Simulation summary

[scalar-relativistic PBE0] isolated Nb⁰–Pd⁰ atom pair, lowest electronic state found, unrestricted calculation (remark: unlike r2SCAN's): excess of α over β electrons at an interatomic distance of 0.45 Å = 3
[scalar-relativistic MP2] isolated K⁰–Cu⁰ atom pair, lowest electronic state found, unrestricted calculation (remark: unlike r2SCAN's): excess of α over β electrons at an interatomic distance of 0.6 Å = 0.00
[scalar-relativistic ωB97M-V] an isolated pair of neutral I and Re atoms, lowest electronic state found, spin-unrestricted (remark: unlike r2SCAN's): excess of α over β electrons at an interatomic distance of 0.6 Å = 2, excess of α over β electrons at an interatomic distance of 1.6 Å = 4, excess of α over β electrons at an interatomic distance of 2.4 Å = 4
[scalar-relativistic MP2] an isolated pair of neutral V and Pt atoms, lowest electronic state found, spin-unrestricted (remark: less sure, as one determinant describes the pair poorly; unlike r2SCAN's): excess of α over β electrons at an interatomic distance of 1.8 Å = 1
[scalar-relativistic CCSD(T)] an isolated pair of neutral Ne and Ni atoms, lowest electronic state found, spin-unrestricted (remark: unlike r2SCAN's): excess of α over β electrons at an interatomic distance of 1.6 Å = 0.00
[scalar-relativistic Hartree-Fock] isolated Al⁰–Xe⁰ atom pair, lowest electronic state found, unrestricted calculation (remark: unlike r2SCAN's): excess of α over β electrons at an interatomic distance of 0.8 Å = 3, excess of α over β electrons at an interatomic distance of 0.9 Å = 3, excess of α over β electrons at an interatomic distance of 1 Å = 3, excess of α over β electrons at an interatomic distance of 1.1 Å = 3
[scalar-relativistic r2SCAN] isolated Zr⁰–Ta⁰ atom pair, lowest electronic state found, unrestricted calculation: excess of α over β electrons at an interatomic distance of 0.35 Å = 3, excess of α over β electrons at an interatomic distance of 0.4 Å = 1, excess of α over β electrons at an interatomic distance of 0.45 Å = 1, excess of α over β electrons at an interatomic distance of 0.5 Å = 1, excess of α over β electrons at an interatomic distance of 0.6 Å = 1, excess of α over β electrons at an interatomic distance of 0.7 Å = 1
[scalar-relativistic r2SCAN] isolated Ba⁰–Hg⁰ atom pair, lowest electronic state found, unrestricted calculation: excess of α over β electrons at an interatomic distance of 0.9 Å = 2, excess of α over β electrons at an interatomic distance of 1 Å = 2, excess of α over β electrons at an interatomic distance of 1.1 Å = 2, excess of α over β electrons at an interatomic distance of 1.2 Å = 2, excess of α over β electrons at an interatomic distance of 1.3 Å = 2, excess of α over β electrons at an interatomic distance of 1.4 Å = 2
[scalar-relativistic CCSD(T)] isolated Al⁰–Mo⁰ atom pair, lowest electronic state found, unrestricted calculation (remark: unlike r2SCAN's): excess of α over β electrons at an interatomic distance of 1.2 Å = 1
[scalar-relativistic CCSD(T)] isolated P⁰–Br⁰ atom pair, lowest electronic state found, unrestricted calculation (remark: unlike r2SCAN's): excess of α over β electrons at an interatomic distance of 0.6 Å = 2
[scalar-relativistic LDA] isolated Mg⁰–Si⁰ atom pair, lowest electronic state found, unrestricted calculation (remark: unlike r2SCAN's): excess of α over β electrons at an interatomic distance of 0.15 Å = 0.00
[scalar-relativistic r2SCAN] an isolated pair of neutral Ne and Zr atoms, lowest electronic state found, spin-unrestricted: excess of α over β electrons at an interatomic distance of 0.2 Å = 0.00, excess of α over β electrons at an interatomic distance of 0.25 Å = 0.00, excess of α over β electrons at an interatomic distance of 0.3 Å = 0.00, excess of α over β electrons at an interatomic distance of 0.35 Å = 0.00, excess of α over β electrons at an interatomic distance of 0.4 Å = 0.00, excess of α over β electrons at an interatomic distance of 0.45 Å = 0.00
[scalar-relativistic r2SCAN] isolated Ti⁰–Pb⁰ atom pair, lowest electronic state found, unrestricted calculation: excess of α over β electrons at an interatomic distance of 0.3 Å = 0.00, excess of α over β electrons at an interatomic distance of 0.35 Å = 0.00, excess of α over β electrons at an interatomic distance of 0.4 Å = 0.00, excess of α over β electrons at an interatomic distance of 0.45 Å = 0.00, excess of α over β electrons at an interatomic distance of 0.5 Å = 0.00, excess of α over β electrons at an interatomic distance of 0.6 Å = 2